LaZrPd6 (space group P4/mmm) was studied in rSCAN (remark: doubtful: it includes the strain energy of another functional's geometry), where its formation energy equals -0.8 eV/atom.
Within PET-MAD-S 1.6 (machine-learned potential), ScPd6Sn2 (space group P-62m) is found to have an elastic constant C44 of 42.91 GPa, a Poisson's ratio (Hill average) of 0.360, a longitudinal speed of sound in a polycrystal of 4.164 km/s, a transverse speed of sound in a polycrystal of 1.948 km/s and an elastic Debye temperature of 254.4 K.
C6FI2N3O6 (space group #5) (P = 2 GPa) was studied in HSE06+D3, where its calculated smallest direct gap equals 2.852 eV.
RbLiZnTe2 (space group #119) (constrained to the KLiZnTe2 lattice) was studied in DFT-LDA, where its shear modulus (Hill average) equals 19.21 GPa, its Young's modulus (Hill average) equals 48.95 GPa, its elastic constant C11 equals 73.93 GPa, its elastic constant C12 equals 15.39 GPa and its elastic constant C13 equals 23.15 GPa.